LDA predicts that a substitutional Li impurity at the Mg site in Ga3PtMg (space group No. 107) (x_Li = 20%) has a near-Fermi-level density of states (DOS, window half-width ≈ 0.4 eV) of 0.373 states/eV per atom.